First-principles data

reaction Ru(C6H6)(chd)* → Ru(chd)* + C6H6* on Ru(10-15) precovered with 5.9 NH per nm², 1.69 nm² cell, chd: 1,3-cyclohexadiene
functional: harmonic transition-state theory on rev-vdW-DF2
remark: this method missed its lab check on clean surfaces' barriers; the layer rearranges into a higher form than its reference, and a lower one may exist; the search may have missed a lower arrangement of the layer; may be too fast, as any rise to the separated fragments isn't counted
log10 of the forward rate constant in s⁻¹ (200 °C): 8.2
log10 of the forward rate constant in s⁻¹ (300 °C): 9.1
log10 of the forward rate constant in s⁻¹ (400 °C): 9.8
log10 of the reaction probability per collision from the gas (300 °C, if the layer doesn't block it): 0.0

the reaction BH3* → BH2* + H* on Rh(111) precovered with 1.9 acac per nm², 1.57 nm² cell, acac: acetylacetonate
functional: harmonic transition-state theory on r²SCAN+rVV10//rev-vdW-DF2
remark: the same calculation in rev-vdW-DF2 missed its lab check on clean surfaces' barriers; the slab's lower magnetic state isn't used
log10 of the forward rate constant in s⁻¹ (200 °C): 13.0
log10 of the forward rate constant in s⁻¹ (300 °C): 13.1
log10 of the forward rate constant in s⁻¹ (400 °C): 13.1
log10 of the backward rate constant in s⁻¹ (300 °C, per site at unit coverages): 11.3

decomposition of surface-bound Ir(cyclo-CCHCHCHCH)(CO)$_{2}$ to adsorbed Ir(CO)$_{2}$ and adsorbed cyclo-CCHCHCHCH on iridium (111)
functional: harmonic transition-state theory on RPBE//rev-vdW-DF2
remark: an adsorbate's ring lies on the surface, and has nearly left its metal
log10 of the forward rate constant in s⁻¹ (200 °C): 7.0
log10 of the forward rate constant in s⁻¹ (300 °C): 8.2
log10 of the forward rate constant in s⁻¹ (400 °C): 9.0